Simulation summary

| compound | space group | method | conduction-band effective mass [m0] |
|---|---|---|---|
| TiSi3O8 | P3 | revPBE | 4.35 |
| AgAuI2 | P3m1 | PBEsol | 0.07 |